Simulation summary

r2SCAN+rVV10 gives BeLiP (space group P4/nmm, No. 129) a total magnetic moment per atom of 0.00 μ_B/atom.